Simulation summary

Formula & Space group & Functional & Remark & ω$_{max}$(Γ) [cm⁻¹] \\
\hline
Cs2CaCl2I2 & I4/mmm & PET-OMat-S (machine-learned potential) & without LO-TO splitting & 211 \\
Y$_3$CuAl$_3$Ge$_2$ & P-62m & PET-OMAD-S (machine-learned potential) & without LO-TO splitting & 308 \\
CaCu$_2$Zn$_2$ & I4/mmm & GGA-PBEsol & without LO-TO splitting & 236 \\
Ag$_3$Cu$_2$Al$_3$ & R3m & EAM (force field) & without LO-TO splitting & 294 \\
Co$_3$Pd$_3$Ni & R3m & EAM (force field) & without LO-TO splitting & 293 \\
AuAsTe & Pnma & SevenNet-l3i5 (machine-learned potential) & without LO-TO splitting & 203 \\
In$_2$Ga$_2$S$_5$Se & C2 & GGA-PBEsol & without LO-TO splitting & 342 \\
CuGeAsSe & R3m & PET-OMat-S (machine-learned potential) & without LO-TO splitting & 269 \\
CoPt2Al4 & R-3m & GGA-PBEsol & without LO-TO splitting & 347 \\
YAu$_2$In & P6$_3$/mmc & GGA-PBEsol & without LO-TO splitting & 163 \\
monoclinic HfTaS2Se2 & C2/m & rVV10 & without LO-TO splitting & 314 \\
Hf$_3$ZrBi$_2$As$_2$ & P3m1 & GGA-PBEsol & without LO-TO splitting & 261 \\
Ca$_2$RhZn$_3$ & P6$_3$/mmc & MACE-MPA-0 (machine-learned potential) & without LO-TO splitting & 195 \\
Ba$_2$Y$_2$Ge$_2$O & I4/mmm & GGA-PBEsol & without LO-TO splitting & 360 \\
FePt$_3$Cu$_2$ & Cmmm & GGA-PBEsol & without LO-TO splitting & 248 \\
Cd$_2$HgSe$_2$Te & Imm2 & Stillinger-Weber (force field) & without LO-TO splitting & 247 \\
TaNiSi & P-62m & GGA-PBEsol & without LO-TO splitting & 435 \\
CrMnAl$_2$ & P4mm & GGA-PBEsol & without LO-TO splitting & 439 \\
Ir$_2$CoZn & P4mm & GGA-PBEsol & without LO-TO splitting & 253 \\
FrKCl$_2$ & R-3m & PBEsol+SOC & without LO-TO splitting & 143 \\
TiTaWAl & P4mm & GGA-PBEsol & without LO-TO splitting & 312 \\
Fe9PtPd2 & P-3m1 & EAM (force field) & without LO-TO splitting & 259 \\
Ti$_6$MoCo$_5$ & Cmmm & GGA-PBEsol & without LO-TO splitting & 344 \\
Y$_3$RhGa$_3$Sn$_2$ & P-62m & PET-MAD-S 1.6 (machine-learned potential) & without LO-TO splitting & 201 \\